{"compound": "Rb4OBr2", "space_group": "I4/mmm", "method": "HSE06 hybrid DFT", "calculated energy band gap [eV]": 1.7}
{"compound": "trigonal MgHgBeS3", "space_group": "P3m1, No. 156", "method": "HSE06@PBE", "calculated energy band gap [eV]": 2.3}
{"compound": "Hf4AlC2Te", "space_group": "P-6m2", "system": "(11-20) surface, 6.7 Å film", "method": "HSE06 hybrid DFT", "calculated energy band gap [eV]": 0.0}
{"compound": "(110)-oriented tetragonal MgSc2Ni surface", "space_group": "P4/mmm, No. 123", "system": "d_slab = 9.0 Å", "method": "HSE12s", "calculated energy band gap [eV]": 0.0}
{"compound": "MgIr8", "system": "(110) slab, ≈12-Å-thick layer, film plane {100} in the underlying cubic frame, outermost Ir exchanged for Co", "method": "r2SCAN meta-GGA", "calculated energy band gap [eV]": 0.0}
{"compound": "hexagonal Zr6CuAs2", "space_group": "P-62m, No. 189", "method": "r2SCAN meta-GGA", "calculated energy band gap [eV]": 0.0}
{"compound": "monoclinic La3ScLu4S12", "space_group": "Pm, No. 6", "method": "DFT (PBEsol)", "calculated energy band gap [eV]": 1.8}
{"compound": "monoclinic W2Mo2S2Te5Se", "space_group": "Cm, No. 8", "method": "PBEsol+DMFT", "calculated energy band gap [eV]": 0.8}